Calculated properties

Compound; Space group; Case; Method; Remark; Result
cubic yttria; -; Ca–Hf defect pair (Ca_Y–Hf_Y), charge -1, spin 1/2, on the Y site with 6 O at a mean 2.28 Å and the Y site with 6 O at a mean 2.28 Å, about C1 symmetry, nucleus: Ca with 6 O at 2.35 to 2.46 Å, part of the defect, 5.4 Å from the atom with the most spin; HSE06; -; "eQV_zz/h for ⁴³Ca -4.25 MHz; asymmetry of the EFG tensor 0.20; N↑ − N↓ in the atom's Voronoi cell 0.000 electrons"
reaction Ni(CH2CHCH2)(Cp)* → Ni(Cp)* + CH2CHCH2* on Ni/Si-terminated NiSi(010) (axes b < a < c); -; -; harmonic transition-state theory on optB88-vdW//rev-vdW-DF2; the same calculation in rev-vdW-DF2 missed its lab check on barriers; "log10 of the forward rate constant in s⁻¹ at 200 °C 12.4; log10 of the forward rate constant in s⁻¹ at 300 °C 12.4; log10 of the forward rate constant in s⁻¹ at 400 °C 12.4; log10 of the reverse reaction rate per site in s⁻¹ at unit coverages and 300 °C 0.3; log10 of the reactive sticking coefficient at 300 °C 0.0"
osmium (Os); P6_3/mmc, hexagonal; C_i diffusion, direction of minimum diffusivity, lying in the (001) plane; r2SCAN + harmonic transition-state theory; this method missed its lab check on diffusivities; "log₁₀ D (D in m²/s) at 100 °C -28.4; log₁₀ D (D in m²/s) at 400 °C -18.4; log₁₀ D (D in m²/s) at 800 °C -13.8; activation energy for diffusion from the Arrhenius slope at 400 °C 1.65 eV; log10 of the diffusion pre-exponential factor D0 (m²/s) at 400 °C -6.1"
polar Pca2₁ HfO2 containing Y on 12.5% of cation sites together with compensating O-site vacancies on 3.12% of O sites; -; on a (111) polar-phase template at +2% epitaxial strain, in its own energetically favored orientation, one Hf28Y4O62 quasirandom configuration; LDA; not checked against measurements; "minimum pseudocubic lattice parameter 5.060 Å; intermediate pseudocubic lattice parameter 5.087 Å; largest pseudocubic lattice parameter 5.211 Å"
w-aluminum nitride; -; Si–vacancy defect pair (Si_Al–Va_Al), charge 0, spin 1, about C1 symmetry, nucleus: Al with 4 N at 1.87 to 1.89 Å, 1.89 Å from the atom with the most spin; HSE06; the isotropic part lacks core polarization; "a_iso(²⁷Al) -12.5 MHz; b(²⁷Al) = (A∥ − A_iso)/2 0.74 MHz"
gaseous SbCl3(thf)⁻; -; doublet, in loosely held pieces, anion of: trichloro(tetrahydrofuran)antimony; ωB97X-D3(BJ); -; zero point energy (ZPE) 3.308 eV
Si0.5Ge0.5(100) bearing OH at the Si end and H at the Ge end of each dimer, zigzagging along the dimer row; -; band of the Ge-H stretch of GeH bonded to three Si (one mode per cell) at the reacting site before the step O-H* + SiMe3(NMe2) → O-SiMe3* + HNMe2, slab model with a cell area of 1.2 nm²; rev-vdW-DF2; one random arrangement of the alloy; mean bond length ⟨r⟩ of the stretching bonds 1.558 Å
amorphous phase of In-Ga-Zn-O with 1:3:2 cation stoichiometry; -; "O atom (bonded to 1 In, 1 Ga and 1 Zn; 3.25 Å from the defect) at an O vacancy (charge +2; the missing O was bonded to 2 Ga; nearest metals Ga at 1.6 Å, Ga at 2.7 Å, Zn at 2.8 Å, Ga at 3.1 Å and In at 3.5 Å)"; HSE06 on r2SCAN geometries; "such values missed their lab check; a learned potential made the glass; includes a lasting rearrangement of the glass"; oxygen-17 quadrupolar coupling C_Q 4.80 MHz
CuAu-I Ga0.5Al0.5As; -; interstitial W, alloy with an ordered atomic arrangement; DD-RSH-CAM; "a lower state may be missing; this method missed its lab check on levels"; "no-phonon line energy for hole trapping by the defect in charge state 0 1.01 eV; reorganisation energy λ for hole capture by a centre of charge 0 0.14 eV; mean phonon energy ħω for hole capture at q = 0 33 meV; lower bound to the Huang-Rhys S factor for hole capture at a centre in charge state 0 4.3; classical barrier for nonradiative hole capture in charge state 0 1.33 eV; luminescence band maximum for radiative capture of a hole by the defect with charge 0 0.87 eV"
amorphous InGaZnO4 surface carrying 6.9 × 10¹⁴ OH/cm²; -; "band of the umbrella of CH3 bonded to C (mixed with the wag of CH2 bonded to C and O; 3 modes per cell) at the reacting site after the step O-H* + Si(OEt)4 → O-Si(OEt)3* + EtOH, slab model with a cell area of 1.2 nm²"; PBEsol; "such values missed their lab check in r2SCAN+rVV10; one small patch, and a learned potential made the glass; the product may have lower forms"; intensity-weighted harmonic frequency ΣI_iω_i/ΣI_i 1337 1/cm
wurtzite gallium nitride; P6_3mc, hexagonal; B–Fe defect pair (B_Ga–Fe_Ga), charge -1, spin 2, about C1 symmetry, nucleus: Ga with 4 N at 1.91 to 1.97 Å, 3.19 Å from the atom with the most spin; HSE06; -; "⁶⁹Ga quadrupole coupling constant -11.9 MHz; asymmetry of the EFG tensor 0.33; N↑ − N↓ in the atom's Voronoi cell 0.007 electrons; l = 0 projected spin population in the atom's PAW sphere 0.002 electrons; net p-electron spin within the atom's projector augmented-wave sphere 0.002 electrons; d-orbital spin population in the atom's PAW sphere 0.002 electrons"
β-silicon nitride; P6_3/m, hexagonal; Al–Si defect pair (Al_Si–Si_N), charge +1, spin 1/2, on the N site with 3 Si at a mean 1.73 Å, about C1 symmetry, nucleus: N with 3 Si at 1.72 to 1.73 Å, 3.09 Å from the atom with the most spin; DD-PBE0 on HSE06 geometries; this charge is never the stable one; "isotropic hyperfine parameter A_iso of ¹⁴N 10.7 MHz; ¹⁴N anisotropic hyperfine constant b (A∥ = a + 2b) 2.16 MHz; CQ(¹⁴N) -2.07 MHz; N↑ − N↓ in the atom's Voronoi cell 0.043 electrons"
free sheet of graphene; -; one impact of a neutral 25 eV Ne atom, incident along the normal, aimed at a point 0.1 Å from the highest C atom, on a line that passes 0.10 Å from C at the top and 1.36 Å from C at the top, slab at 0 K, depths below the host's highest atom, negative above it; r2SCAN molecular dynamics; one trajectory, not a mean; projectile depth in the 51.8 fs snapshot -1.88 Å
amorphous In-Zn-O with In:Zn = 1:1; -; "In atom (bonded to 5 O; 2.11 Å from the defect) at an O vacancy holding one H (charge -1; as H on metal; the missing O was bonded to 1 In and 2 Zn; nearest metals Zn at 1.7 Å, Zn at 1.9 Å, In at 2.1 Å, Zn at 3.3 Å and Zn at 3.5 Å)"; LAK on r2SCAN geometries; "such values missed their lab check, which had only other elements; a learned potential made the glass; it may ionize in a larger cell; metals trap two of the electrons, and in HSE06 such forms are almost never as stable as charge +1; the sign means little, as η is near 1"; ¹¹⁵In nuclear quadrupole coupling constant (C_Q) 248 MHz
LaF3 (bulk); P-3c1; etch reaction LaF3(s) + 3 H2O(g) → La(OH)3(g) + 3 HF(g); HSE06-D3(BJ)//r2SCAN+rVV10; only r2SCAN+rVV10 has a lab check's verdict; overall reaction energy per atom removed 6.50 eV
amorphous In-Ga-O with In:Ga = 1:2; -; "O atom (bonded to 2 In and 1 Ga; 1.82 Å from the defect) at interstitial H (charge -1; as a hydroxyl; nearest metals Ga at 2.4 Å, Ga at 2.4 Å, Ga at 2.5 Å, In at 2.6 Å and Ga at 3.1 Å)"; HSE06 on r2SCAN geometries; "such values missed their lab check; a learned potential made the glass; metals trap two of the electrons, and in HSE06 such forms are almost never as stable as charge +1; includes a lasting rearrangement of the glass"; oxygen-17 quadrupolar coupling C_Q 4.49 MHz
Zr single atom + V_Se(top) in free-standing 1T-HfSe2 monolayer; -; adatom arriving from the upper side, at its relaxed position, 47-atom periodic layer; r2SCAN+rVV10; -; "highest occupied level relative to vacuum on the atom side -4.81 eV; E_LUMO − E_vac (atom side) -4.50 eV"
monoclinic gallium(III) oxide; -; N–Ga defect pair (N_O–Ga_i), charge +1, spin 1/2, on the O site with 3 Ga at a mean 1.87 Å, about Cs symmetry, nucleus: O with 4 Ga at 1.89 to 2.18 Å, 3.06 Å from the atom with the most spin; HSE06; this charge is never the stable one; "principal component of A(¹⁷O) with the smallest absolute value -59.3 MHz; principal component of A(¹⁷O) with the second-largest magnitude -59.3 MHz; ¹⁷O HFC principal value Aii (greatest in magnitude) -85.8 MHz; core-polarization contribution to the ¹⁷O isotropic hyperfine coupling constant 6.20 MHz"
shorted metal/ferroelectric/metal capacitor with a tetragonal BaTiO3 (001) film (space group P4mm) between a SrO-ended SrRuO3(001) bottom contact and a Pd(001) top contact; -; 17 cation planes with TiO2 terminal layers, cubic perovskite SrRuO3 plus fcc Pd taking the film's in-plane lattice constant, abrupt single-domain, final polarization downward from spontaneous switching of the opposite starting polarity; RPBE on r2SCAN+rVV10 geometries; "the same calculation in HSE06 missed its lab check; sensitive to spin; a band edge is near the Fermi level in r2SCAN+rVV10, so carriers may spill into the film"; "electron Schottky barrier height with polarization pointing away from the interface 0.41 eV; electron SBH at the interface on the head side of the polarization vector 0.07 eV; hole barrier Φh at the interface with negative bound polarization charge 1.50 eV; EF − EV at the interface that the polarisation points towards 1.83 eV"
SiI4(a) → SiI3(a) + I(a) on Ti5Si3(0001)-Si/Ti; -; -; harmonic transition-state theory on rev-vdW-DF2; "this method missed its lab check on barriers; the program warned about an electronic state; an earlier saddle may be higher; it probably has a faster way to split; no saddle, and the path may rise further"; "log10 of the forward rate constant in s⁻¹ at 200 °C 12.2; log10 of the forward rate constant in s⁻¹ at 300 °C 12.2; log10 of the forward rate constant in s⁻¹ at 400 °C 12.2; log10 of the reverse reaction rate per site in s⁻¹ at unit coverages and 300 °C -18.1; log10 of the reactive sticking coefficient at 300 °C 0.0"
interstitial H near the interface of SiO2 on relaxed Si0.75Ge0.25(001); -; 8.6-Å depth in Si0.75Ge0.25 relative to interface 1, 2 Si first neighbours at q = +1 versus 1 at q = -1; HISS; "one site in one model; a metastable level in HSE06; the same calculation in HSE06 missed its lab check"; trap energy ET − EV for the +1/0 transition, with respect to the Si0.75Ge0.25 valence band 0.99 eV
hydroxylated rutile SnO2(110) with 4.7 terminal and 4.7 bridging OH groups per nm²; -; reaction O-H* + ZnEt2 → O-ZnEt* + C2H6 (first ligand exchange), 1.29 nm² simulation cell; r2SCAN+rVV10; sensitive to the slab's thickness; "Bader partial charge of the reacting hydrogen atom at the transition state 0.52 e; Bader partial charge of the reacting zinc atom at the transition state 1.02 e; Bader partial charge of the reacting carbon atom at the transition state -0.41 e"
an extra B atom in amorphous Ta36Si14N50; -; mean over cells, without zero-point energy; PBEsol on rescaled r2SCAN geometries; "not checked against measurements; the glass itself settled at a site, which makes this unsure; the glass itself settled at a saddle, which makes this unsure; a most stable site has a host atom moved to another place, and a lower one may have been missed; for H in metallic glasses such barriers are mostly above the measured ones; a learned potential made the glass"; activation energy for diffusion Qd 2.50 eV
HfSSe on ZrS2 with the S plane at the interface (S-Hf-Se upward), AbC CbA stacking; -; stacking listed bottom to top, anions in uppercase, layers strained to a common in-plane lattice constant; r2SCAN+rVV10; not checked against measurements; "E_tot − E_tot(AbC AcB stacking) 63.09 meV per unit cell; d_int (distance between the layers' facing atomic planes) 3.578 Å; potential step (top vacuum minus bottom vacuum) -18.9 mV"
a-GeSe; -; reaction Ge-Ge + H2S → Ge-SH + H-Ge of one molecule with one Ge-Ge bond, reactant complex, at a typical 2.72 Å Ge–Ge bond, attacked Ge bonded to 2 Se and 1 Ge, leaving Ge to 2 Se and 2 Ge at 114°, 115° and 127° to the bond; r2SCAN+rVV10; "a learned potential made the glass; other bonds change too"; "Ge···Ge separation between the attacked centre and the departing atom 2.56 Å; Ge–S distance (attacked atom to the molecule's S) 2.52 Å; S(molecule)–H(transferred) distance 1.36 Å; Ge(leaving)–H(transferred) distance 2.68 Å"
reaction Ni(Me-amd)2(g) + 2/5 (CH3)3CNH2(g) → Ni(s) + 16/5 CH3NHCHCH2(g) + 3/5 N2(g); -; Me-amd: N,N'-dimethylacetamidinate; rev-vdW-DF2; this method missed its lab check, putting depositions too far uphill; "reaction energy without zero-point or thermal corrections 1.07 eV; Gibbs free energy change at 200 °C for gaseous reactants and products each at 1 bar -0.81 eV; Gibbs free energy change at 300 °C for gaseous reactants and products each at 1 bar -1.18 eV; Gibbs free energy change at 400 °C for gaseous reactants and products each at 1 bar -1.55 eV"
interstitial H in amorphous In2O3 (in cells of 150 atoms); -; EF at CBM, ½H2 as reference state, 150-atom structure no. 1; r²SCAN; "a learned potential made the glass; not checked against measurements; the trap may ionise in a larger cell; includes a lasting rearrangement of the glass"; formation energy of a hydroxyl with two nearby trapped electrons at the most stable site in charge state -1 0.31 eV
baddeleyite (zirconium dioxide); -; Pd atom occupying a Zr lattice site, charge -3, spin 1/2, about C1 symmetry, nucleus: Zr with 7 O at 1.96 to 2.31 Å, 3.69 Å from the atom with the most spin; r2SCAN on HSE06 geometries; "hardly checked against measurements for such a metal; the isotropic part is numerically unsure by about 3 MHz; the isotropic part lacks core polarization; in a test radical the isotropic part was over 25% off the all-electron value"; ⁹¹Zr isotropic hyperfine coupling constant -2.34 MHz
the reactant complex of the gas-phase protolysis WOF4 + CH3CH(CH3)OH → WO(CH3CH(CH3)O)F3 + HF; -; singlet; r2SCAN-D4//ωB97X-D3(BJ); not checked against measurements; enthalpy at 298 K with respect to the infinitely separated reactants -90.3 kJ mol⁻¹
MFM capacitor at V = 0 (film: Pca21 Hf0.5Zr0.5O2 (001), both electrodes: W (110)); -; N = 8 cation planes, ordered solid solution, bcc W coherently strained to the film, abrupt single-domain slab, P measured from cubic Fm-3m fluorite, one monolayer of Ru in place of the top electrode's first plane, polarized toward the top interface; LDA on r2SCAN+rVV10 geometries; "not checked against measurements; an electrode reconstructed"; internal electric field along the film normal (positive along the polarization) 4.7 MV/cm
ordered Hf0.5Zr0.5O2; Pc, monoclinic; La–W defect pair (La_Zr–W_Hf), polar orthorhombic phase, Hf and Zr in alternate (001) planes, charge -3, spin 1, about C1 symmetry, nucleus: O with 1 Hf at 2.06 Å, 1 W at 2.11 Å, 1 Zr at 2.12 Å and 1 La at 2.65 Å, 2.11 Å from the atom with the most spin; DD-PBE0 on HSE06 geometries; -; "Fermi contact hyperfine coupling a_iso of ¹⁷O 1.54 MHz; ¹⁷O dipolar hyperfine coupling T (A∥ = a_iso + 2T) 2.76 MHz; electric quadrupole interaction constant eQV_zz/h of O-17 -2.45 MHz; N↑ − N↓ in the atom's Voronoi cell 0.080 electrons"
amorphous Ga-Zn-O with Ga:Zn = 1:2; -; "O atom (bonded to 2 Ga and 2 Zn; 3.91 Å from the defect) at an O vacancy (charge +2; the missing O was bonded to 1 Ga and 2 Zn; nearest metals Zn at 1.8 Å, Ga at 1.9 Å, Zn at 2.2 Å, Ga at 3.1 Å and Zn at 3.4 Å)"; r²SCAN; "such values missed their lab check; a learned potential made the glass; includes a lasting rearrangement of the glass"; "oxygen-17 quadrupolar coupling C_Q -2.75 MHz; asymmetry ηQ of the quadrupole coupling tensor 0.60"